Computed values

crystal  case  theory  remark  ΔΦB,n (> 0 when the effective work function increases) [eV]
O vacancy in a stack of amorphous HfO2 and amorphous SiO2 between TiN(001) electrodes with 1.7 more O per nm²  4.1 Å from the electrode's outer plane at interface 2 (with the amorphous SiO2), in the amorphous SiO2, at a site bonded to 2 Si, 8.6×10¹³ per cm²  HSE06  one site in one model; only its sign was checked against measurements  0.11
Ti vacancy in a stack of monoclinic HfO2(010) between TiN(001) electrodes  4.2 Å into the electrode, measured from interface 1, bonded to 6×N, 9.4×10¹³/cm²  HSE06  one site in one model; only its sign was checked against measurements  -0.01
O vacancy in a stack of orthorhombic Hf0.5Zr0.5O2 between TiN(111) electrodes  site bound to 2 Hf and 1 Zr in the o-Hf0.5Zr0.5O2 layer, 3.6 Å away from the electrode's terminating plane at interface 2, defect density 6.3 × 10¹³ cm⁻²  LAK  one site in one model; the oxide holds a little charge at the Fermi level; only its sign was checked against measurements  0.06
N_O substitutional defect in the Ti3AlC(001)/m-HfO2(001)/Ti3AlC(001) heterostructure  site coordinated to 2 Hf and 1 Ti, 1.7 Å from the electrode's surface plane at interface 1, 7.5×10¹³ cm⁻²  HSE06  one site in one model; the defect moves or rebonds away from this site; run without spin; only its sign was checked against measurements  0.13
F in place of O in a stack of (010) monoclinic HfO2 between (111) Pt electrodes  site coordinated to 2 Hf and 1 Pt, 2.4 Å from the electrode's surface plane at interface 1, 9.4×10¹³ cm⁻²  HSE06  one site in one model; run without spin; only its sign was checked against measurements  -0.14
oxygen vacancy in W(110)/a-HfO2/W(110) stack  site coordinated to 1 Hf and 3 W, 1.3 Å from the electrode's surface plane at interface 2, 8.8×10¹³ cm⁻²  PBEsol  one site in one model; only its sign was checked against measurements  0.03
one Si atom replacing Hf in the W(001)/o-Hf0.5Zr0.5O2/W(001) structure  site 1.0 Å from the electrode's outer plane (interface 1), 6 O neighbours, 7.5×10¹³ /cm²  LAK  one site in one model; the defect moves or rebonds away from this site; includes a wider rearrangement of the stack; only its sign was checked against measurements  0.15
Ru on Hf's site in a stack of amorphous HfO2 between Ru(0001) electrodes  site coordinated to 5 O and 3 Ru, 2.1 Å from the electrode's surface plane at interface 1, 10.5×10¹³ cm⁻²  PBEsol  one site in one model; includes another atom's leaving its site; another form of the defect shifts it differently; includes a wider rearrangement of the stack; only its sign was checked against measurements  0.23
interstitial Cl in an Ru(0001)-electroded amorphous SiO2 stack with an areal O excess of 1.1 nm⁻²  1.9 Å from the outermost atomic plane of the electrode at interface 1, 10.5×10¹³ cm⁻²  HSE06  one site in one model; run without spin; only its sign was checked against measurements  -0.02
substitutional C_O in the a-SiO2-based stack between TiN(001) electrodes, O excess 1.7 nm⁻²  site coordinated to 2 Si and 1 Ti, 2.7 Å from the electrode's surface plane at interface 1, 8.6×10¹³ cm⁻²  HSE06  one site in one model; the defect moves or rebonds away from this site; includes another atom's leaving its site; another form of the defect shifts it differently; only its sign was checked against measurements  0.57
O_i in an Ru(0001)/a-Al2O3/Ru(0001) stack  1.4 Å from the outermost atomic plane of the electrode at interface 2, 10.5×10¹³ cm⁻²  PBEsol  one site in one model; only its sign was checked against measurements  -0.06
F_O substitutional defect in the TiN(001)/m-ZrO2(010)/TiN(001) heterostructure  site coordinated to 1 Ti and 2 Zr, 2.0 Å from the electrode's surface plane at interface 1, 9.2×10¹³ cm⁻²  HSE06  one site in one model; only its sign was checked against measurements  -0.13